DFT (PBE) predicts that TiTaN2 in P3m1 (+0.8% biaxial strain parallel to (0001)) has a calculated band gap of 0.00 eV.